Computed values

We ran DFT (r2SCAN) on AgCa4Ga3 [No. 25] and found that its colour CIELAB (L*) is 81, its colour CIELAB (a*) is 3, its colour CIELAB (b*) is 3 and its colour CIELAB (C*) is 4.